Ti15Mo6Al7 [R-3] by GGA-PBEsol -> density ρ 5.62 g cm⁻³, E_hull (compound itself excluded from the hull) 44 meV per atom, electronic density of states at the Fermi level N(EF) 0.85 per eV per atom
Hf3 Mg1 Mo1 [#123] by r²SCAN -> density ρ 10.53 g cm⁻³, E_hull (compound itself excluded from the hull) 105 meV per atom, cohesive energy Ec 5.23 eV per atom, electronic density of states at the Fermi level N(EF) 1.18 per eV per atom